{"compound": "Zr2Se3", "space_group": "P-31c", "method": "DFT (r2SCAN)", "formation energy from the elements [eV per atom]": -1.57}
{"compound": "Pd5AlSb", "space_group": "P4/mmm", "method": "DFT (r2SCAN)", "formation energy from the elements [eV per atom]": -0.58}